First-principles data

Formula	Symmetry	Case	Method	Remark	Result
PdCuNa₄F₈	P-1	(100) in-plane biaxial strain of +1.6%	r²SCAN+rVV10	-	magnetic moment per atom 0.07 μ_B/atom
TiHfSi₂	Pmc2₁	-3% axial strain along [010] at fixed cross-section	GGA-PBEsol	-	average DOS within approximately ±0.2 eV of the Fermi level 0.250 states/eV per atom; strain energy Es 15.80 meV atom⁻¹; uniaxial tensile stress (negative in compression) -10.65 GPa
Al5As4Sb	I-4m2	-0.5% biaxial strain in the (001) plane	PBE+D3(BJ)	-	strain energy Es 0.392 meV atom⁻¹; average in-plane normal stress (+ tensile, − compressive) -0.526 GPa
Ti₂WHf₂C₅	R3m	+2.25% axial strain along [1-100] at fixed cross-section	GGA-PBE	-	average DOS within approximately ±0.2 eV of the Fermi level 0.241 states/eV per atom; strain energy Es 8.833 meV atom⁻¹; uniaxial tensile stress (negative in compression) 11.10 GPa
Heusler Ni₂MnSi	-	-	r²SCAN	-	magnetic moment per atom 1.05 μ_B/atom
Sc₂Ge₂Se₅	P-3m1	-	HSE	-	calculated minimum direct band gap 1.270 eV
SnGeSe₂	Pmc2₁	-	LDA	-	directionally averaged hole effective mass (harmonic mean) 0.300 m0
HfWSbP	Imm2	+2.4% biaxial strain in the (001) plane	GGA-PBEsol	-	calculated bandgap 0.00 eV
rocksalt CaTe	Fm-3m	+2% [001] uniaxial strain	WC	-	strain energy Es 3.206 meV atom⁻¹; uniaxial tensile stress (negative in compression) 1.591 GPa
Cd3Sn2MgO6	P4mm	-	LAK	doubtful: it includes the strain energy of another functional's geometry	ΔHf -1.31 eV atom⁻¹
ZnMgHg₂S₄	P3m1	P3m1 ordering, 10% unlike pairs	GGA-PBEsol	-	volume 23.1 Å³/atom
BiSbI6	-	sheet, -2% uniaxial strain along a shortest lattice vector	HSE	-	calculated minimum direct band gap 3.030 eV